Computed values

NbMo3C2N2 in P3m1, No. 156, -0.8% uniaxial deformation along [11-20]
functional: MACE-MPA-0 (machine-learned potential)
average volume per atom: 10.5 Å³/atom

Mo2FeB2 in P4/mbm
functional: PBE
net spin moment: 0.37 Bohr magnetons per atom

calcite-type VBO3 in R-3c, No. 167, ε_biax = +2.4% in the (0001) plane
functional: PBEsol
remark: doubtful
E_strain: 12.61 meV/atom

Mn3Ni2Si in Fd-3m, No. 227
functional: r²SCAN+rVV10
DOS within ~0.4 eV of EF: 0.367 states/eV per atom
spin polarization near EF: 7.66 %
max. atomic spin moment ms: 3.579 μB

BaLu2Ti in P-6m2, No. 187
functional: PET-MAD-S 1.6 (machine-learned potential)
C11: 44.43 GPa
C12: 54.54 GPa
C13: 17.47 GPa
C33: 79.43 GPa
C44: 3.29 GPa

TiTaAg2 in P4/mmm, No. 123
functional: PET-OMat-S (machine-learned potential)
C44: 75.31 GPa
isotropic Poisson ratio (VRH): 0.349
longitudinal sound velocity vl (polycrystalline): 4.131 km s⁻¹
aggregate shear-wave velocity VS: 1.990 km s⁻¹
θD from elastic constants: 257.1 K

ZrSi5C6 in P3m1, No. 156
functional: LDA
hole effective mass (harmonic mean over directions): 0.274 m0

Be3MgO4 in I-42m, No. 121, ε_biax = -1.5% in the (100) plane
functional: PBE+D3(BJ)
average volume per atom: 7.8 Å³/atom

zinc-blende ZnS, under biaxial strain of +1% in the (111) plane, other dimensions fixed
functional: Stillinger-Weber (force field)
E_strain: 1.962 meV/atom
average in-plane stress (σxx + σyy)/2 (tensile > 0): 1.544 GPa

YScTa2O8 in P2, No. 3, +1.5% uniaxial deformation along [100]
functional: LDA
calculated bandgap energy: 3.90 eV

MnZnF4 in Cmmm, No. 65
functional: PBE
E_f: -2.33 eV per atom

SrHgBr3 in R3c, No. 161
functional: PBEsol
remark: without LO-TO splitting
top zone-centre optical mode: 130 cm⁻¹